First-principles data

At the r2SCAN+rVV10 level, Ce2 Na3 Se6 Zr1 (No. 12) shows an electron DOS mass mde of 1.3 m_0, an effective density of states for electrons at T = 300 K of 3.9e+19 cm⁻³, a gap to the next-higher conduction band in the same spin channel of 0.17 eV, a hole eff. mass of 4.5 m_0, a hole density-of-states effective mass of 9.2 m_0 and an effective density of states in the valence band at 300 K of 7e+20 cm⁻³.

According to r2SCAN+rVV10, C11H19NO5 (No. 4) has an electron DOS mass mde of 8.0 m_0, an effective density of states for electrons at T = 300 K of 5.7e+20 cm⁻³, an energy separation to the next conduction band of 0.00 eV, a hole density-of-states effective mass of 25 m_0, an effective density of states in the valence band at 300 K of 3.1e+21 cm⁻³ and an energy spacing of the two uppermost valence bands of 0.00 eV.

According to r2SCAN+rVV10, Be1 Te2 Zn1 (No. 26) has an electron DOS mass mde of 0.48 m_0, an effective density of states for electrons at T = 300 K of 8.2e+18 cm⁻³, an energy separation to the next conduction band of 0.17 eV, a hole eff. mass of 0.51 m_0, a hole density-of-states effective mass of 0.63 m_0 and an effective density of states in the valence band at 300 K of 1.2e+19 cm⁻³.

According to r²SCAN, NaCu2NbS4 (Ama2) has an electron DOS mass mde of 3.4 m_0, an effective density of states for electrons at T = 300 K of 1.5e+20 cm⁻³, an energy separation to the next conduction band of 0.00 eV, a hole eff. mass of 2.0 m_0, a hole density-of-states effective mass of 3.4 m_0 and an effective density of states in the valence band at 300 K of 1.6e+20 cm⁻³.

According to r²SCAN, Co1 H8 Li2 Pm1 (No. 164) has an electron DOS mass mde of 1.4 m_0, an effective density of states for electrons at T = 300 K of 4.4e+19 cm⁻³, an energy separation to the next conduction band of 1.25 eV, a hole eff. mass of 0.32 m_0, a hole density-of-states effective mass of 0.56 m_0 and an effective density of states in the valence band at 300 K of 1.1e+19 cm⁻³.

At the r2SCAN+rVV10 level, BaAs2 (Pc) shows an electron DOS mass mde of 0.79 m_0, an effective density of states for electrons at T = 300 K of 1.8e+19 cm⁻³, an energy separation to the next conduction band of 0.37 eV, a hole eff. mass of 1.6 m_0, a hole density-of-states effective mass of 3.0 m_0 and an effective density of states in the valence band at 300 K of 1.3e+20 cm⁻³.

At the r²SCAN level, Fr2NaCmF6 (Fm-3m) shows an electron DOS mass mde of 26 m_0, an effective density of states for electrons at T = 300 K of 3.3e+21 cm⁻³, a gap to the next-higher conduction band in the same spin channel of 0.28 eV, a spin splitting between the conduction band edges of 0.11 eV, a hole density-of-states effective mass of 34 m_0 and an effective density of states in the valence band at 300 K of 5.1e+21 cm⁻³.

According to r2SCAN+rVV10, Ag2 Cl8 Pb1 Ru1 (No. 2) has an electron DOS mass mde of 4.6 m_0, an effective density of states for electrons at T = 300 K of 2.5e+20 cm⁻³, a gap to the next-higher conduction band in the same spin channel of 0.16 eV, a hole eff. mass of 4.4 m_0, a hole density-of-states effective mass of 5.4 m_0 and an effective density of states in the valence band at 300 K of 3.1e+20 cm⁻³.

According to r2SCAN+rVV10, C20H14O2 (No. 2) has an electron DOS mass mde of 2.4 m_0, an effective density of states for electrons at T = 300 K of 9.4e+19 cm⁻³, an energy separation to the next conduction band of 0.85 eV, a hole eff. mass of 8.5 m_0, a hole density-of-states effective mass of 10 m_0 and an effective density of states in the valence band at 300 K of 8.3e+20 cm⁻³.

According to r²SCAN, F6 Pd1 Rb2 Zn1 (No. 225) has an electron DOS mass mde of 2.5 m_0, an effective density of states for electrons at T = 300 K of 1e+20 cm⁻³, a gap to the next-higher conduction band in the same spin channel of 0.26 eV, a hole eff. mass of 1.2 m_0, a hole density-of-states effective mass of 2.6 m_0 and an effective density of states in the valence band at 300 K of 1e+20 cm⁻³.

According to r²SCAN, Cs2 F6 Po1 (No. 164) has an electron DOS mass mde of 2.8 m_0, an effective density of states for electrons at T = 300 K of 1.2e+20 cm⁻³, an energy separation to the next conduction band of 0.78 eV, a hole eff. mass of 18 m_0, a hole density-of-states effective mass of 24 m_0 and an effective density of states in the valence band at 300 K of 3e+21 cm⁻³.

At the r²SCAN level, Cu1 F8 Hg1 Na2 (No. 2) shows an electron DOS mass mde of 10 m_0, an effective density of states for electrons at T = 300 K of 8e+20 cm⁻³, a gap to the next-higher conduction band in the same spin channel of 0.12 eV, a spin splitting between the conduction band edges of 0.20 eV, a hole eff. mass of 28 m_0 and a hole density-of-states effective mass of 15 m_0.

At the r2SCAN+U level, NiFeTeO6 (P42nm) shows an electron DOS mass mde of 7.6 m_0, an effective density of states for electrons at T = 300 K of 5.3e+20 cm⁻³, a gap to the next-higher conduction band in the same spin channel of 0.00 eV, a hole eff. mass of 1.9 m_0, a hole density-of-states effective mass of 11 m_0 and an effective density of states in the valence band at 300 K of 8.9e+20 cm⁻³.

At the r²SCAN level, Am1 O3 Pu1 (No. 62) shows an electron DOS mass mde of 6.7 m_0, an effective density of states for electrons at T = 300 K of 4.3e+20 cm⁻³, a gap to the next-higher conduction band in the same spin channel of 0.00 eV, a spin splitting between the conduction band edges of 1.61 eV, a hole eff. mass of 15 m_0 and a hole density-of-states effective mass of 11 m_0.

According to r2SCAN+rVV10, Cl5 Li1 Np1 Tl1 (No. 15) has an electron DOS mass mde of 21 m_0, an effective density of states for electrons at T = 300 K of 2.3e+21 cm⁻³, a gap to the next-higher conduction band in the same spin channel of 0.08 eV, a hole eff. mass of 35 m_0, a hole density-of-states effective mass of 16 m_0 and an effective density of states in the valence band at 300 K of 1.6e+21 cm⁻³.

According to r²SCAN, Ba2CaMoO6 (Fm-3m) has an electron DOS mass mde of 2.3 m_0, an effective density of states for electrons at T = 300 K of 8.8e+19 cm⁻³, an energy separation to the next conduction band of 0.81 eV, a hole eff. mass of 2.5 m_0, a hole density-of-states effective mass of 8.0 m_0 and an effective density of states in the valence band at 300 K of 5.7e+20 cm⁻³.

At the r²SCAN level, O8 Pr1 Rb1 W2 (No. 15) shows an electron DOS mass mde of 6.4 m_0, an effective density of states for electrons at T = 300 K of 4e+20 cm⁻³, an energy separation to the next conduction band of 0.07 eV, a hole eff. mass of 6.1 m_0, a hole density-of-states effective mass of 13 m_0 and an effective density of states in the valence band at 300 K of 1.1e+21 cm⁻³.

At the r2SCAN+rVV10 level, RaPb3Se4 (Cmmm) shows an electron DOS mass mde of 0.32 m_0, an effective density of states for electrons at T = 300 K of 4.5e+18 cm⁻³, an energy separation to the next conduction band of 0.26 eV, a hole eff. mass of 0.49 m_0, a hole density-of-states effective mass of 0.99 m_0 and an effective density of states in the valence band at 300 K of 2.5e+19 cm⁻³.

At the r2SCAN+rVV10 level, C6H11Cl2N3O10 (No. 2) shows an electron DOS mass mde of 13 m_0, an effective density of states for electrons at T = 300 K of 1.2e+21 cm⁻³, an energy separation to the next conduction band of 0.03 eV, a hole density-of-states effective mass of 21 m_0, an effective density of states in the valence band at 300 K of 2.4e+21 cm⁻³ and an energy spacing of the two uppermost valence bands of 0.00 eV.

According to r2SCAN+rVV10, Cl4 Fr2 Sn1 (No. 139) has an electron DOS mass mde of 0.85 m_0, an effective density of states for electrons at T = 300 K of 2e+19 cm⁻³, an energy separation to the next conduction band of 0.00 eV, a hole eff. mass of 0.22 m_0, a hole density-of-states effective mass of 0.75 m_0 and an effective density of states in the valence band at 300 K of 1.6e+19 cm⁻³.

According to r²SCAN, FrPtAtO6 (P312) has an electron DOS mass mde of 2.7 m_0, an effective density of states for electrons at T = 300 K of 1.1e+20 cm⁻³, an energy separation to the next conduction band of 1.63 eV, a hole eff. mass of 4.2 m_0, a hole density-of-states effective mass of 10 m_0 and an effective density of states in the valence band at 300 K of 8.1e+20 cm⁻³.

According to r2SCAN+rVV10, H2 I3 Rb3 (No. 2) has an electron DOS mass mde of 0.51 m_0, an effective density of states for electrons at T = 300 K of 9.1e+18 cm⁻³, an energy separation to the next conduction band of 0.54 eV, a hole eff. mass of 2.0 m_0, a hole density-of-states effective mass of 3.6 m_0 and an effective density of states in the valence band at 300 K of 1.7e+20 cm⁻³.

At the r²SCAN level, Cu2 F8 Na1 Yb1 (No. 97) shows an electron DOS mass mde of 20 m_0, an effective density of states for electrons at T = 300 K of 2.3e+21 cm⁻³, a gap to the next-higher conduction band in the same spin channel of 4.33 eV, a spin splitting between the conduction band edges of 1.12 eV, a hole eff. mass of 20 m_0 and a hole density-of-states effective mass of 8.4 m_0.

At the r2SCAN+rVV10 level, Al2 Cl8 K1 Tl1 (No. 148) shows an electron DOS mass mde of 9.8 m_0, an effective density of states for electrons at T = 300 K of 7.7e+20 cm⁻³, an energy separation to the next conduction band of 0.27 eV, a hole eff. mass of 7.8 m_0, a hole density-of-states effective mass of 15 m_0 and an effective density of states in the valence band at 300 K of 1.5e+21 cm⁻³.